Simulation summary

Sc<sub>2</sub>(CN<sub>2</sub>)<sub>3</sub> in R-3c, rhombohedral, vacancy on the scandium sublattice
functional: r2SCAN with HSE06 band edges
luminescence band width at 300 K for capture of an electron by the defect with charge -2: 0.64 eV

Cu<sub>2</sub>Cd<sub>0.333</sub>Zn<sub>0.667</sub>GeSe<sub>4</sub> in I-42m, tetragonal, random solid solution
functional: HSE06
computed band-gap energy (incl. SOC): 0.78 eV
computed E<sub>g</sub> bowing factor: -0.04 eV